Computed values

- Sr(111) on ZrO2(101) (tetragonal zirconia structure): r2SCAN+rVV10 (remark: this method failed its lab check) separation work 0.88 J m⁻², work of adhesion Wad (at most 2γ_metal) 0.86 J m⁻², Young contact angle θY 0 deg
- Pbcn FeAl3Si2(001) on I4/mmm In(110): r2SCAN+rVV10 ideal work of separation (W_sep) 1.78 J m⁻², shortest interatomic distance across the interface 2.67 Å, Φ(FeAl₃Si₂) − Φ(In) 0.60 eV
- I4/mcm Ta2Ni(101) on P21/c La2SiO5(10-1): r2SCAN+rVV10 (remark: this method failed a lab check: work of separation) ideal work of separation (W_sep) 1.64 J m⁻²
- cubic TiC(100)/cubic Sc₂O₃(100): r2SCAN+rVV10 (remark: this method failed a lab check: work of separation) ideal work of separation (W_sep) 1.18 J m⁻²